Calculated properties

Within HSE06 hybrid DFT, trigonal RbKPb2As2 in P3m1 is found to have a theoretical largest energy gap near the Fermi level of 0.656 eV and a theoretical gap between the highest occupied and lowest unoccupied levels of 0.656 eV.

S_F in a sheet of AcFBrI (1 of 9 replaced) was studied in HSE06 hybrid DFT, where its theoretical largest energy gap near the Fermi level equals 2.806 eV, its theoretical gap between the highest occupied and lowest unoccupied levels equals 1.573 eV, its total spin moment per cell equals 1 μB and its maximum local spin moment equals 0.420 μB.

rhombohedral ScInMn2O6 in R3 was studied in HISS (remark: doubtful), where its theoretical largest energy gap near the Fermi level equals 1.623 eV.

Within HSEsol, In substituting for Ir (site 2 of 2) in IrSe2 in Pnma (1 in 16) is found to have a theoretical largest energy gap near the Fermi level of 0.800 eV and a theoretical gap between the highest occupied and lowest unoccupied levels of 0.800 eV. In the lab, undoped IrSe2 (Pnma) shows an optical gap of 1.0 eV (298 K, approximate).